Ca<sub>4</sub>AsAt<sub>5</sub> (space group C2/m) by r2SCAN+rVV10 => calculated E<sub>gap</sub> 2.3 eV
C<sub>9</sub>H<sub>20</sub>N<sub>2</sub>O<sub>4</sub> (space group Cmc2<sub>1</sub>) by HSE06 => calculated E<sub>gap</sub> 5.6 eV
AlCl4FK2 (space group P4/mmm, no. 123) by HSE06 => calculated E<sub>gap</sub> 6.3 eV
Rb<sub>4</sub>Se<sub>5</sub>S<sub>3</sub> (space group C2/m) by HSE06 => calculated E<sub>gap</sub> 0.0 eV
C12H16ClN3O2S (space group P-1) by r2SCAN+rVV10 => calculated E<sub>gap</sub> 3.5 eV
Na<sub>3</sub>AsSO<sub>3</sub>·7H<sub>2</sub>O (space group P2<sub>1</sub>) by HSE06 => calculated E<sub>gap</sub> 5.1 eV
K<sub>2</sub>CeYTe<sub>4</sub> (space group P2/m) by HSE06 => calculated E<sub>gap</sub> 2.1 eV
LiAgP<sub>2</sub> (space group Cc) by HSE06 => calculated E<sub>gap</sub> 0.5 eV